rev-vdW-DF2 gives W3Se4S2 in P-6m2 a density of 6.18 g/cm³ and an energy above competing phases of 35 meV/atom.